DFT results

clean amorphous InGaZnO₄, C atom (in a molecule with no bond to the surface; bonded to 2 F and 2 C; one of 4 alike) of intact adsorbed octafluorocyclobutane, surface coverage 0.86 nm⁻² | r²SCAN+rVV10 (remark: one small patch, and a learned potential made the glass) | C-F bond length (min): 1.32 Å | longest C–F bond length: 1.35 Å | carbon–carbon bond length: 1.58 Å | z coordinate relative to the highest non-hydrogen atom of the slab without adsorbate: 1.0 Å
clean hexagonal La₂O₃(0001), C atom (bonded to 3 F and C; one of 2 alike) of intact adsorbed hexafluoroacetylacetone (enol), surface coverage 0.83 nm⁻² | r²SCAN+rVV10 | C-F bond length (min): 1.33 Å | longest C–F bond length: 1.36 Å | carbon–carbon bond length: 1.54 Å | z coordinate relative to the highest non-hydrogen atom of the slab without adsorbate: 2.6 Å